## Bi<sub>2</sub>Sr<sub>5</sub>OTe [P4/mmm, tetragonal]
SevenNet-0 (machine-learned potential) results
formation energy: -1.5 eV/atom

## ZnSnO3 [Amm2]
SevenNet-0 (machine-learned potential) results
remark: without LO-TO splitting
highest zone-center phonon: 695 cm-1

## Ni<sub>2</sub>Co<sub>3</sub>IrRu<sub>2</sub> [Pmmm, orthorhombic], -0.75% biaxial strain in the (001) plane
PBEsol results
calculated band gap: 0.0 eV

## FeTiSb [P6<sub>3</sub>mc, hexagonal]
SCAN+rVV10 results
remark: doubtful
magnetic moment: 0.4 μB/atom